Calculations on MeOH adsorbed on bare diamond(100), with symmetric dimers (2×1) (coverage 0.99 per nm², intact) with ωB97M-V//r2SCAN+rVV10 (remark: the same calculation in r2SCAN+rVV10 missed its lab check; at best metastable, as a reacted form is lower in r2SCAN+rVV10) yield an adsorption energy E_ads (negative = exothermic) of -0.40 eV.
With RPBE//rev-vdW-DF2, we obtain for SiH2I2 adsorbed on Si-terminated CoSi2(111) precovered with 5.4 Co per nm² (1.12 nm² cell) (remark: the same calculation in rev-vdW-DF2 missed its lab check on clean surfaces; an adsorbed state may be short-lived; it may split as it lands) an E_ads (negative if bound) of -1.62 eV.
With RPBE//rev-vdW-DF2, we obtain for SiCl4 adsorbate on RuSi(110) in the CsCl structure, terminated by both Ru and Si, carrying 12.3 preadsorbed O per nm² (0.97 nm² cell) (remark: the same calculation in rev-vdW-DF2 missed its lab check on clean surfaces; the surface itself rearranges; the layer rearranges into a lower form than its reference; an adsorbed state may be short-lived; the layer has a lower arrangement that the search missed; the search may have missed a lower arrangement of the layer; may include a further rebuilding of the surface) an E_ads (negative if bound) of 0.30 eV and a shift in adsorption energy vs. the clean surface (positive if weaker) of -0.10 eV.
With rev-vdW-DF2, we obtain for HCHO(ads) on PhEt/Mo(110) (PhEt coverage 1.7 nm⁻²) (1.75 nm² cell, PhEt: ethylbenzene) (remark: this method missed its lab check on clean surfaces; the search may have missed a lower arrangement of the layer) an E_ads (negative if bound) of -2.37 eV.
With r2SCAN+rVV10, we obtain for CO adsorbate on a substrate-free MoSe2 monolayer (coverage 0.66 per nm², intact) (remark: not checked against measurements) an adsorption energy E_ads (negative = exothermic) of -0.11 eV.
With optB88-vdW//rev-vdW-DF2, we obtain for Ni(Me-amd)2 adsorbed on Ni/Si-terminated NiSi(010) (axes b < a < c) (Me-amd: N,N'-dimethylacetamidinate) (remark: the same calculation in rev-vdW-DF2 missed its lab check; the surface itself rearranges; some starts fell apart, so it may be short-lived) an E_ads (negative if bound) of -4.86 eV and an E_f (vs. Ni(s), CH4(g), NH3(g), H2(g)) of 5.35 eV.
With rev-vdW-DF2, we obtain for cyclo[CH2CH2CH2CHCH] adsorbed on Hf/N-terminated HfN(100) (remark: this method missed its lab check) an E_ads (negative if bound) of -1.11 eV and a ΔE_form (ref. CH4(g) and H2(g)) of 3.70 eV.
With optB88-vdW//rev-vdW-DF2, we obtain for Ru(C6H6)(chd) adsorbed on Ru(10-15) precovered with 5.9 O per nm² (1.69 nm² cell, chd: 1,3-cyclohexadiene) (remark: the same calculation in rev-vdW-DF2 missed its lab check on clean surfaces; the layer rearranges into a higher form than its reference, and a lower one may exist; an adsorbate's ring lies on the surface, and has nearly left its metal; the search may have missed a lower arrangement of the layer) an E_ads (negative if bound) of -3.19 eV.